compound & space group & system & theory & remark & result & experiment \\
\hline
spinel CdIn$_2$O$_4$ & Fd$\bar{3}$m & - & DFT-PBE & - & min. optical phonon freq. at Γ (imag. as negative) 83.05 cm⁻¹ & - \\
LaSi2TaO8 & I-4m2 & at 5 GPa & DFT (r2SCAN) & - & min. optical phonon freq. at Γ (imag. as negative) 61.26 cm⁻¹ & - \\
SiGe$_7$ & Amm2 & uniaxial strain ε = +1% along [010] & PET-MAD-S 1.6 (machine-learned potential) & - & min. optical phonon freq. at Γ (imag. as negative) 60.62 cm⁻¹ & - \\
rutile-type FeF$_2$ & - & - & DFT-PBEsol & - & min. optical phonon freq. at Γ (imag. as negative) 61.89 cm⁻¹ & - \\
RbGeBr3 & Pm-3m & at 2 GPa & PW91 & - & min. optical phonon freq. at Γ (imag. as negative) 38.63 cm⁻¹ & - \\
PbFCl-type BaFI & - & - & DFT-PBEsol & - & min. optical phonon freq. at Γ (imag. as negative) 65.99 cm⁻¹; average ε$_∞$ 3.904; isotropically averaged refractive index n(λ → ∞) 1.976; optical anisotropy Δn (n$_e$ − n$_o$) -0.048 & - \\
In3GaSe3S & P3m1 & - & PET-MAD-S 1.6+D3(BJ) (machine-learned potential) & - & min. optical phonon freq. at Γ (imag. as negative) 19.60 cm⁻¹ & - \\
2H-WSe$_2$ & P6$_3$/mmc & external pressure of 3 GPa & optB88-vdW & - & min. optical phonon freq. at Γ (imag. as negative) 32.23 cm⁻¹ & - \\
elpasolite Cs$_2$LiYCl$_6$ & - & - & DFT-PBE & - & min. optical phonon freq. at Γ (imag. as negative) 43.89 cm⁻¹ & - \\
Cd2SSe & Pmn21 & - & DFT-PBEsol & - & min. optical phonon freq. at Γ (imag. as negative) 36.00 cm⁻¹ & - \\
In$_2$Ga$_2$SeTe$_3$ & Fmm2 & - & SevenNet-l3i5 (machine-learned potential) & - & min. optical phonon freq. at Γ (imag. as negative) -25.16 cm⁻¹ & - \\
Mg₂AsBr & R3m, #160 & - & DFT-PBE & - & min. optical phonon freq. at Γ (imag. as negative) 47.66 cm⁻¹ & - \\
wurtzite CdS & P63mc & -0.75% biaxial strain in the (0001) plane & DFT-PBE & - & min. optical phonon freq. at Γ (imag. as negative) 42.71 cm⁻¹ & - \\
BaBiO2Cl & Cmcm & -1% biaxial strain in the (001) plane & PET-OMat-S (machine-learned potential) & - & min. optical phonon freq. at Γ (imag. as negative) 72.38 cm⁻¹ & - \\
hcp Al & P63/mmc & - & SCAN & - & min. optical phonon freq. at Γ (imag. as negative) 134.1 cm⁻¹ & - \\
ScSnSe2I & I-4m2 & - & DFT-PBEsol & - & min. optical phonon freq. at Γ (imag. as negative) 26.20 cm⁻¹ & - \\
PtS & P4$_2$/mmc & - & optB88-vdW & - & min. optical phonon freq. at Γ (imag. as negative) 97.60 cm⁻¹ & - \\
zinc-blende AlP & - & +1.6% biaxial strain in (110), no Poisson relaxation & DFT-PBE & - & min. optical phonon freq. at Γ (imag. as negative) 406.9 cm⁻¹; average ε$_∞$ 8.222; isotropically averaged refractive index n(λ → ∞) 2.867 & unstrained AlP (F-43m): electronic permittivity 7.54, refractive index 3.03 (near the band gap wavelength) \\
MgMnTe$_2$ & Pmn2$_1$ & - & PET-OMat-S+D3(BJ) (machine-learned potential) & not the ground state & min. optical phonon freq. at Γ (imag. as negative) 29.18 cm⁻¹ & - \\
CuSn & P6$_3$/mmc & lattice fixed to that of AuSn & DFT-PBEsol & - & min. optical phonon freq. at Γ (imag. as negative) 60.43 cm⁻¹ & - \\
CaF2-type CoSi$_2$ & - & biaxially strained by +0.8% in the (001) plane & rev-vdW-DF2 & - & min. optical phonon freq. at Γ (imag. as negative) 318.3 cm⁻¹ & - \\
Hf$_2$ZrS$_6$ & R$\bar{3}$ & +2% biaxial strain in (0001), no Poisson relaxation & PBE+D3(BJ) & - & min. optical phonon freq. at Γ (imag. as negative) 54.96 cm⁻¹ & - \\
SrHfP$_2$ & R$\bar{3}$m & external pressure of 2 GPa & revPBE & - & min. optical phonon freq. at Γ (imag. as negative) 102.4 cm⁻¹ & - \\
SrCaF$_4$ & R$\bar{3}$m & biaxially strained by +3% in the (0001) plane & DFT-PBE & - & min. optical phonon freq. at Γ (imag. as negative) 111.5 cm⁻¹ & - \\